Computed values

| Formula | System | Theory | Remark | Largest ∠Cl–W–O [°] |
|---|---|---|---|---|
| gaseous WCl5(OH) | name: pentachloro(hydroxo)tungsten | ωB97X-D3(BJ) | - | 169 |
| gaseous WCl5(OiPr)⁺ | doublet, cation of: pentachloro(isopropoxo)tungsten | ωB97X-D3(BJ) | the ion is at best metastable | 159 |